DFT results

Compound & System & Functional & Result \\
\hline
Rh in place of one Si atom 4.4 Å below the Co/Si-terminated CoSi(100) surface & - & rev-vdW-DF2 & height of Rh above the clean surface's top atoms -4.34 Å; displacement of Rh from the lattice site 0.11 Å; distance from Rh to the nearest Co 2.52 Å; distance from Rh to the nearest Si 2.57 Å; Bader charge of Rh -0.49 e; largest displacement of a host atom 0.31 Å \\
Rh in place of one Si atom 1.9 Å below the Si-terminated PtSi(011) surface & axes b < a < c & rev-vdW-DF2 & height of Rh above the clean surface's top atoms -2.04 Å; displacement of Rh from the lattice site 0.38 Å; distance from Rh to the nearest Si 2.29 Å; distance from Rh to the nearest Pt 2.63 Å; Bader charge of Rh -0.45 e; largest displacement of a host atom 0.60 Å \\